Calculated properties

Task: estimate the r2SCAN+rVV10 result for a bilayer of H-WSTe (Te-W-S from the bottom) on MoSe2 in AbA AbA stacking (site order bottom to top, uppercase = anion, coherently strained layers) (remark: not checked against measurements).
Answer: E − E(AbA BcB) 63.25 meV per unit cell, interlayer spacing d (between the facing atomic planes) 4.038 angstrom and electrostatic potential offset between vacuum plateaus (top minus bottom) -1370.5 mV

Q: What does rev-vdW-DF2 give for Mo(111) with adsorbed CH3CH2CH2?
A: The minimum bond length from adsorbed-species carbon to surface molybdenum is 2.24 angstrom and the d_C–C of the adsorbed species is 1.53 angstrom.

Task: estimate the optB88-vdW//rev-vdW-DF2 result for hfac adsorbed on Ir(211) (hfac: hexafluoroacetylacetonate) (remark: the same calculation in rev-vdW-DF2 missed its lab check).
Answer: formation energy with H2O(g), CH4(g), HF(g) and H2(g) as reference species 7.41 eV

Task: estimate the HSE06 hybrid DFT result for the Pt adatom defect in free-standing monolayer WSe2 (2H phase) (remark: a hybrid suits the metal reservoir poorly; not checked against measurements).
Answer: defect formation energy in the neutral charge state, with the Pt chemical potential set by fcc Pt 2.92 eV

Task: estimate the optB88-vdW//rev-vdW-DF2 result for the reaction Al(CH3CH(CH2)CH3)3* + ScCp2Cl* → Al(CH3CH(CH2)CH3)3Cl* + ScCp2* on Al/Sc-terminated Al3Sc(111) (remark: the same calculation in rev-vdW-DF2 missed its lab check; the path may rise further; only an estimate, as no saddle converged).
Answer: ΔE‡ from the separately adsorbed reactants 0.52 eV

Q: What does r2SCAN+rVV10 give for Cu3Si surface alloy on Cu(111), confined to the top layer (remark: the added element's arrangement is assumed)?
A: The E_d − E_F (outermost-layer Cu atoms) is -2.83 eV.

Task: estimate the RPBE//rev-vdW-DF2 result for the elementary step CH3NH2* + * → CH2NH2* + H* on Mo3Si(110) with Si termination (remark: not checked against measurements).
Answer: ΔE_r (each adsorbed species calculated separately) 0.58 eV

Q: What does HSE06 hybrid DFT give for a defect pair of the fluorine interstitial and aluminum substituting for hafnium (F_i–Al_Hf) in monoclinic HfO2 (charge -1, spin 1/2, about C1 symmetry, nucleus: Hf with 7 O at 2.06 to 2.36 Å and 1 F at 2.20 Å, 2.24 Å from the atom with the most spin) (remark: this charge is never the stable one)?
A: The Voronoi spin population of the atom is -0.002 electrons and the N_d↑ − N_d↓ in the atom's PAW sphere is -0.003 electrons.

Task: estimate the DFT (PBEsol) result for beryllium substituting for carbon (BeC) in 4H-SiC (P6_3mc, no. 186) (4H polytype, Be displaced from the quasi-cubic C site into a vacancy-interstitial-like configuration, q = +4) (remark: from a small supercell, whose images affect the defect strongly).
Answer: d(Be–Si) for the 6th closest Si atom among the neighbours of Be and of its initial site 2.40 angstrom, k_stretch(Be–Si) for the 6th closest Si to Be among those adjacent to it or to its initial site 2.7 eV/Å², d(Be–Si) for the 7th closest Si atom among the neighbours of Be and of its initial site 4.00 angstrom and k_stretch(Be–Si) for the 7th closest Si to Be among those adjacent to it or to its initial site 1.0 eV/Å²

Q: What does ωB97M-V//ωB97X-D3(BJ) give for gaseous MoHCl2⁺ (triplet, cation of: dichlorohydridomolybdenum) (remark: the singlet is spin-contaminated, so the true gap is probably about twice this)?
A: The electronic energy of the singlet state with respect to the triplet state is 0.29 eV.

Task: estimate the r2SCAN+rVV10 result for a Si atom (in SiH2; bonded to 2 H, and to O and Si of the surface) of reacted SiH2 (turned into H3OSi (with OH from the slab, on Si)) on hydroxylated α-cristobalite SiO2(101) (single silanols, 4.9 OH/nm²) (at a coverage of 0.61/nm²) (remark: other products may be lower).
Answer: shortest Si–H bond 1.48 angstrom, largest bond length d(Si–H) 1.49 angstrom, Si(adsorbate)-O(surface) bond distance 1.66 angstrom, Si–Si bond distance to the substrate surface 2.35 angstrom and height along the surface normal, measured from the adsorbate-free slab's topmost heavy atom 0.5 angstrom

Q: What does DFT-LDA give for 4L MoS2 (AbA/CaC/AbA/BaB) (stacking written from the bottom layer up, anion sites capitalized) (remark: not checked against measurements)?
A: The atom-averaged electrostatic potential of layer 2 minus that of layer 1 (counting from the bottom) is 94.5 mV, the atom-averaged electrostatic potential of layer 3 minus that of layer 2 (counting from the bottom) is -81.7 mV and the atom-averaged electrostatic potential of layer 4 minus that of layer 3 (counting from the bottom) is -15.3 mV.

Task: estimate the r2SCAN meta-GGA result for diffusion of the Mo vacancy along the (103)[010] symmetric tilt grain boundary in C11b MoSi2 (remark: not checked against measurements).
Answer: energy of the defect at the boundary minus that of the same defect in bulk MoSi2 -0.97 eV

Q: What does rev-vdW-DF2 give for atomic N adsorbed on bare β-Mo2N(001) (coverage 0.69 per nm²) (remark: the same calculation in r2SCAN+rVV10 missed its lab check; the surface is metastable, as it has a lower form)?
A: The E_ads (negative for stable adsorption) is -6.31 eV and the adsorption energy E_ads, with ½ E(N2) as the adsorbate reference is -1.15 eV.

Task: estimate the RPBE//rev-vdW-DF2 result for the dissociation step *CNH → *NH + *C on the (110) facet of CoAl terminated by both Al and Co.
Answer: activation barrier relative to the adsorbed reactant 1.45 eV

Q: What does r2SCAN meta-GGA give for an O vacancy close to the o-Hf0.5Zr0.5O2(100)/a-SiO2 heterointerface (distance from interface 2 into o-Hf0.5Zr0.5O2: 1.8 Å, site bonded to 1 hafnium and 2 zirconium atoms) (remark: one site in one model; the same calculation in HSE06 missed its lab check)?
A: The spacing of the (q/q−1) and (q+1/q) charge transition levels, U_eff = ε(q/q−1) − ε(q+1/q), at q = 0 is 0.86 eV and the spacing of the (q/q−1) and (q+1/q) charge transition levels, U_eff = ε(q/q−1) − ε(q+1/q), at q = -1 is -0.06 eV.

Q: What does PBEsol at r2SCAN's lattice give for a defect pair of the fluorine interstitial and a substitutional boron impurity (F_i–B_Si) in Si-I (charge 0, C1 but nearly Cs symmetry, local vibrational mode: the 3rd highest of 4)?
A: The harmonic frequency calculated in the 64-atom host supercell with one k-point is 617 cm⁻¹.

Q: What does DD-RSH-CAM give for Ta on Al's site in ScAl7N8 (Cm) (an ordered alloy, on the 2a site with 4 N neighbours at a mean 1.91 Å) (remark: a charge may not be stable)?
A: The minimum stable charge state is -2 e.

Task: estimate the B3LYP-D4/C-PCM result for the second intermediate in the aqueous cleavage of the Ge-Ge bond of Ge(GeH3)3-GeH3 (a cluster model of germanium) by water (3 further explicit waters, in pure water, direct path with no adduct; at this point: with the bond broken and a new group on the center).
Answer: length of the Ge–Ge bond to the leaving group 4.223 angstrom, length of the new Ge-O bond 1.934 angstrom and bond angle between the newly attached and departing groups 44 degrees

Task: estimate the rev-vdW-DF2 result for SiI3N(C(CH3)(NCH3))(CH3) adsorbed on Si-terminated MnP-type RhSi(011) (axes b < a < c) (remark: this method missed its lab check; a lower, chelated state may have been missed).
Answer: adsorption energy (negative values indicate binding) -1.50 eV and formation energy with gas-phase CH4, NH3, SiH4, HI and H2 molecules as reference 0.32 eV

Q: What does rev-vdW-DF2 give for the reaction Ru(tmm)* + O* → Ru* + CH2C(CH2)CH2O* on Ru(10-11) (tmm: trimethylenemethane) (remark: this method puts whole depositions too far uphill)?
A: The ΔE_r (each adsorbed species calculated separately) is 1.00 eV.

Task: estimate the r2SCAN meta-GGA result for an O atom (bonded to 1 In and 2 Zn; 3.18 Å from the defect) at an O vacancy (charge 0; the missing O was bonded to 2 In and 2 Zn; nearest metals Zn at 1.8 Å, In at 1.9 Å, Zn at 2.2 Å, In at 2.5 Å and In at 2.9 Å) in a-InGaZnO (In:Ga:Zn = 2:1:2) (remark: such values missed their lab check; a learned potential made the glass; it may ionize in a larger cell).
Answer: C_Q(¹⁷O) 2.32 MHz and asymmetry parameter of the nuclear quadrupole interaction 0.86

Task: estimate the harmonic transition-state theory on rev-vdW-DF2 result for CH3CH2CH2CH2(ads) → CH3CH2CH2CH(ads) + H(ads) on Si-terminated C54-phase TiSi2(111) (remark: this method missed its lab check on barriers).
Answer: log10 of the forward rate constant in s⁻¹ at 200 °C 4.9, log10 of the forward rate constant in s⁻¹ at 300 °C 6.3, log10 of the forward rate constant in s⁻¹ at 400 °C 7.4 and log10 of the reverse reaction rate per site in s⁻¹ at unit coverages and 300 °C 9.0

Q: What does LAK on r2SCAN geometries give for an O atom (bonded to 2 In and 2 Zn; 3.12 Å from the defect) at interstitial H (charge +1; as a hydroxyl; nearest metals Ga at 2.3 Å, Zn at 2.4 Å, Zn at 2.6 Å, In at 2.8 Å and In at 2.8 Å) in amorphous InGaZnO4 (remark: such values missed their lab check; a learned potential made the glass; includes a lasting rearrangement of the glass; the sign means little, as η is near 1)?
A: The C_Q(¹⁷O) is 3.21 MHz.

Q: What does LAK on r2SCAN geometries give for an In atom (bonded to 5 O; 3.96 Å from the defect) at an O vacancy holding one H (charge -1; as H on metal; the missing O was bonded to 1 Ga and 2 Zn; nearest metals Ga at 1.5 Å, Zn at 1.7 Å, Zn at 1.8 Å, Zn at 2.7 Å and Ga at 3.3 Å) in a-InGaZnO (In:Ga:Zn = 1:3:6) (remark: such values missed their lab check, which had only other elements; a learned potential made the glass; metals trap two of the electrons, and in HSE06 such forms are almost never as stable as charge +1)?
A: The ¹¹⁵In nuclear quadrupole coupling constant (C_Q) is 191 MHz.

Task: estimate the transition-state theory on PBE0-D3(BJ) result for the gas-phase reaction TiMe4 + H2O → TiMe3(OH) + CH4 (remark: not checked against measurements; the barrier from the reactants' complex may be much higher).
Answer: log10 of the pseudo-first-order rate constant in s⁻¹ at 100 Pa of co-reactant and 200 °C 1.5, log10 of the pseudo-first-order rate constant in s⁻¹ at 100 Pa of co-reactant and 300 °C 1.8 and log10 of the pseudo-first-order rate constant in s⁻¹ at 100 Pa of co-reactant and 400 °C 2.0

Task: estimate the r2SCAN meta-GGA result for SnO2 (P42/mnm) with Mo on 4.17% of the Sn sites (1.1×10²¹ cm⁻³) (periodic array of neutral dopants, at the undoped r2SCAN lattice, no spin-orbit coupling) (remark: not checked against measurements; dopant states pin the Fermi level, so the carrier count is an estimate).
Answer: shift of the valence band maximum on doping, referenced to the host atomic cores -0.006 eV, spectral weight retained by the valence band edge 100 %, Mo character of the VBM 0.0 %, valence band edge spin splitting (minority minus majority) 0.005 eV, ΔE_C on doping (host-core aligned) 0.143 eV and CBM spectral weight 95 %

Task: estimate the r2SCAN meta-GGA result for a vacancy of P in zinc-blende InP (F-43m) (net spin 1 μB at charge +2 and 0 μB at charge +1) (remark: one charge is never the lowest (negative U); one charge would lose its carrier to a band; from an extrapolated curve; such values missed their lab check).
Answer: Franck–Condon relaxation energy in charge state +2 after a vertical transition from charge state +1 0.51 eV

Task: estimate the rev-vdW-DF2 result for the HfSi(210) surface reaction SiH3CH3* → SiH2CH3* + H* (Si-terminated slab, cell edges b < c < a) (remark: not checked against measurements).
Answer: ΔE_r (each adsorbed species calculated separately) -0.11 eV

Task: estimate the ωB97M-V//ωB97X-D3(BJ) result for the gas-phase ion-pair formation e⁻ + Sc(OMe)2 → Sc(OMe)⁺ + OCH3⁻ + e⁻ (remark: not checked against measurements; unsure, as CCSD(T) disagrees).
Answer: thermochemical threshold at 0 K 9.14 eV

Q: What does r2SCAN meta-GGA give for a Ga atom (with a share of the trapped electrons; neighbours O at 1.86, 1.87 and 1.99 Å; nearest metal In at 2.79 Å; 1.6 Å from the defect) at an O vacancy (charge 0; the missing O was bonded to 3 In and 1 Ga; nearest metals Ga at 1.6 Å, In at 1.9 Å, In at 2.4 Å, In at 2.5 Å and In at 3.7 Å) in a-In-Ga-O (cation ratio In:Ga = 3:1) (remark: such values missed their lab check; a learned potential made the glass)?
A: The C_Q(⁷¹Ga) is 20.2 MHz and the asymmetry parameter of the nuclear quadrupole interaction is 0.64.

Task: estimate the scalar-relativistic r2SCAN result for an isolated pair of neutral Al and Pb atoms (lowest electronic state found, positive if the Pb end is positive).
Answer: dipole moment at a separation of 0.25 Å 0.23 D, dipole moment at a separation of 0.3 Å 1.42 D, dipole moment at a separation of 0.35 Å 2.75 D, dipole moment at a separation of 0.4 Å 2.93 D, dipole moment at a separation of 0.45 Å 1.62 D and dipole moment at a separation of 0.5 Å -0.61 D